Computed values

Co₃Pd (R3̄m, no. 166) | EAM (force field) | lowest optical phonon frequency at Γ (imaginary shown as negative): 77.15 1/cm
Nb₃TaN₄ (P6̄m2, no. 187), +1% (101̄0) biaxial strain | rSCAN | N(E) within ~0.2 eV of E_F: 0.172 states/eV per atom
Ge3Si (R3m), -2.4% biaxial strain in the (11-20) plane | Tersoff (force field) | volume per atom: 21.1 Å3/atom
SnZr2CGe2 (P3m1) | DFT-LDA (remark: without LO-TO splitting) | top zone-centre optical mode: 611 1/cm
Sn3Si5 (P-43m) | GGA-PBEsol | volume per atom: 25.0 Å3/atom
AlInS₃ (R3c, no. 161), +1% (0001) biaxial strain | SevenNet-0 (machine-learned potential) | energy relative to the unstrained structure: 1.896 meV atom⁻¹ | average in-plane stress (tensile positive): 1.528 GPa
Pb3HfTi2O9 (Pm) | MACE-MPA-0 (machine-learned potential) (remark: without LO-TO splitting) | top zone-centre optical mode: 808 1/cm
Al2NP (P3m1) | GGA-PBE | a-axis length: 3.493 Å | lattice parameter c: 5.800 Å | ρ_calc: 2.682 g/cm³ | ⟨d_NN⟩: 2.041 Å | d_min(N–first shell): 1.914 Å | distance from N to its farthest first-shell neighbor: 2.074 Å